* V_O near the a-ZrO₂/a-SiO₂ interface, 2.0 Å into the amorphous ZrO2 from interface 1, total charge +1, reaction: H in the O vacancy → the vacancy + H on a nearby anion: HISS (remark: one path at one site in one model; not checked against measurements) Ea (forward) 3.01 eV
* reaction InCl(AsH₃)(g) → In(AsH₃)(g) + Cl(g): CCSD(T)//ωB97X-D3(BJ) (remark: not checked against measurements) energy required to break the bond at T = 0 K 4.50 eV
* amorphous SiO₂ with one OH group per six Si atoms (Si₃₆O₇₅H₆ model), reaction Si-O + NH3 → Si-NH2 + H-O of one molecule with one Si-O bond, at one typical 1.62 Å bond of the attacked SiO4 unit, leaving O shared by 2 Si with a bond angle of 137°, transition-state values: r2SCAN+rVV10 (remark: the glass is a bond-switching model) imaginary normal-mode frequency with the remainder of the glass matrix immobilized 102 cm^-1, Si···O separation of the attacked centre and the leaving atom 2.45 Å, Si–N distance (attacked atom to the molecule's N) 1.80 Å, separation between the incoming molecule's N and the transferred H 1.06 Å, distance between the leaving O and the transferred H 1.65 Å
* purple gold [Fm3̄m], cleavage along the (100) plane, fluorite phase, cleavage between atomic layers spaced by 1.50 Å, one face ending in aluminum and the other in gold: r2SCAN+rVV10 on r2SCAN geometries (remark: not checked against measurements) relaxed W_sep (1×1 cell, total for the two surfaces) 3.72 J/m^2, unrelaxed cleavage energy (total for both faces) 3.82 J/m^2, maximum traction under rigid separation (estimated at the r2SCAN peak-traction opening) 21.1 GPa